Calculated properties

1. AlLu2O6Sc [P-6m2]: MACE-MPA-0+D3(BJ) (machine-learned potential) volume 12.1 Å³/atom